Compound; Space group; Case; Method; Volume [Å³ per atom]
Y3LuS4Te2; P1; Cm atomic arrangement; PET-OMAD-S+D3(BJ) (machine-learned potential); 27.5
WSnS2Se2; P-3m1; -; r²SCAN+rVV10; 21.9
VCrPt6; P4/mmm; +0.75% (001) biaxial strain; r2SCAN meta-GGA; 14.9
InPbSb; P63mc; -; PET-OMAD-S (machine-learned potential); 30.6
NaLaIn2I6; R3; uniaxial strain ε = -3% along [0001]; r2SCAN meta-GGA; 44.9
Zr2MnIn; P4/mmm; at 7.5 GPa; PET-OMat-S (machine-learned potential); 18.4
PdGeSe4; P2/m; -; r²SCAN+D3(BJ); 22.4
CaAuGa6; P4/mmm; -; PET-OMat-S (machine-learned potential); 20.6